* MgZnI2 [P6_3/mmc, hexagonal]: r²SCAN harmonic mean of the directional hole effective masses 1.149 m₀